| crystal | symmetry | theory | density ρ [g/cm^3] | decomposition energy ΔE_d (compound minus competing phases) [meV atom⁻¹] | cohesive energy per atom [eV atom⁻¹] | DOS(E_F) [per eV per atom] |
|---|---|---|---|---|---|---|
| ScCo3B2 (scandium cobalt boride) | #191 | DFT-r2SCAN | 6.67 | 7 | 5.56 | 0.33 |